Calculated properties

Q: What does HSEsol give for a sheet of Sn3O4 in P21/c (1 layer)?
A: The IP is 5.9 eV.

Q: What does GGA-PBEsol give for CdHg2Se3 in Cc?
A: The calculated gap between the highest occupied and lowest unoccupied levels is 0.000 eV.

Q: What does N12 give for the (110) surface of YHf4Ru5 intermetallic in P4/mmm (9.1 Å thick)?
A: The average DOS within approximately ±0.2 eV of the Fermi level is 0.786 states/eV per atom.

Q: What does GGA-PBEsol give for zirconium tantalum silicide (ZrTa2Si2) in P4/mbm?
A: The average DOS within approximately ±0.2 eV of the Fermi level is 0.246 states/eV per atom, the Hill-averaged shear modulus GH is 123.5 GPa, the isotropic Young's modulus in the Voigt–Reuss–Hill (VRH) scheme is 305.6 GPa, the C11 is 377.0 GPa, the C12 is 87.84 GPa and the C13 is 127.4 GPa.

Q: What does PET-OMat-S (machine-learned potential) give for the (11-20) surface of CoNiCu2 intermetallic in R3m (6.2 Å thick)?
A: The E_surf is 2.1 J/m^2.

Q: What does GGA-PBEsol give for the (100) surface of magnesium nickel silicide (MgNi2Si2) in I4/mmm (9.5 Å thick)?
A: The E_surf is 1.5 J/m^2.

Q: What does PET-OMat-S (machine-learned potential) give for indium gallium aluminum arsenide (In5GaAl2As8) in Amm2?
A: The Hill-averaged shear modulus GH is 29.24 GPa, the isotropic Young's modulus in the Voigt–Reuss–Hill (VRH) scheme is 74.24 GPa, the maximum phonon frequency at Γ (simulation cell) is 326.5 cm^-1, the E_mix (ref. In3AlAs4 and Ga3AlAs4, both I-42m) is 9.857 meV atom⁻¹, the polycrystalline Poisson's ratio ν (Hill average) is 0.270 and the hardness (Vickers, empirical estimate) is 4.415 GPa.

Task: estimate the GGA-PBEsol result for a thin film exposing the (100) face of HfTi2Al2 intermetallic (~7 Å thick, indexed on the ordered crystal's axes, outermost Al replaced by Ga).
Answer: WF 4.0 eV

Q: What does HSE give for Au2In intermetallic in Cmc2_1 (remark: doubtful: it includes the strain energy of another functional's geometry)?
A: The heat of formation is -0.2 eV per atom.

Task: estimate the r²SCAN result for the (0001) surface of Ga3Bi intermetallic in P6_3/mmc (11.5 Å thick).
Answer: E_surf 0.5 J/m^2

Q: What does r²SCAN give for D019 Mg3Y in P63/mmc?
A: The average DOS within approximately ±0.4 eV of the Fermi level is 0.709 states/eV per atom.

Task: estimate the LDA (VWN) result for the (110) surface of HgTl in Pm-3m (5.3 Å film) (remark: doubtful: it includes the strain energy of another functional's geometry).
Answer: E_surf 0.5 J/m^2

Q: What does HSE give for the (001) surface of barium tin fluoride (BaSnF6) in Fm-3m (4.5 Å thick)?
A: The E_surf is 0.3 J/m^2.

Task: estimate the r²SCAN+D4 result for the (100) surface of barium gallium aluminum telluride (BaGaAlTe4) in P4/nbm (4.2 Å thick).
Answer: EA 3.3 eV

Task: estimate the vdW-DF2 result for K substituting for Sr (K_{Sr}) (11-fold site) in Sr6PtBi2 intermetallic in P-62m (substitution level 1/18).
Answer: average DOS within approximately ±0.4 eV of the Fermi level 0.586 states/eV per atom

Task: estimate the SG4 result for the (010) surface of yttrium tungsten oxide (YWO4) in C2/c (16.4 Å thick) (remark: doubtful: it includes the strain energy of another functional's geometry).
Answer: E_surf 0.8 J/m^2

Task: estimate the r²SCAN result for ZrCoZn intermetallic in P2_1/m.
Answer: atomic volume 15 Å³/atom

Task: estimate the r²SCAN result for a neutral Ni-site vacancy (V_{Ni}) (4-fold site) in iridium nickel germanide (IrNi3Ge2) in Pmc2_1 (24-atom supercell).
Answer: mean radial displacement of the defect's first coordination shell (positive outward) -0.113 angstrom and displacement d_max of the most displaced host atom 0.141 angstrom

Q: What does r²SCAN give for In substituting for Ge (In_{Ge}) (5-fold site) in calcium palladium platinum germanide (CaPdPtGe2) in Cmme (substitution level 1/12)?
A: The energy of substitution is 0.3 eV.

Task: estimate the MACE-MPA-0 (machine-learned potential) result for neutral Cu on the Rh site (Cu_{Rh}) in RhCu2Al4 intermetallic in Cmmm (pure-element reservoirs, 42-atom supercell).
Answer: formation energy E_f 2.3 eV

Task: estimate the HSE result for K substituting for Sr (next to 1 Au and 2 Pd) in Sr8Pd5Au in I-4 (1 in 16).
Answer: average DOS within approximately ±0.4 eV of the Fermi level 0.387 states/eV per atom

Q: What does PET-OMat-S (machine-learned potential) give for scandium niobium cobalt antimonide (ScNbCo2Sb2) in Pmn2_1?
A: The frequency of the lowest Γ-point optical mode (negative values denote imaginary frequencies) is 96.32 cm^-1.

Q: What does r²SCAN+SOC give for the (110) surface of SrLa2 in I4/mmm (10.6 Å film)?
A: The E_surf is 0.6 J/m^2.

Q: What does optB86b-vdW give for the (110) surface of gold silver antimonide (AuAgSb) in F-43m (13.6 Å thick) (remark: doubtful: it includes the strain energy of another functional's geometry)?
A: The E_surf is 0.7 J/m^2.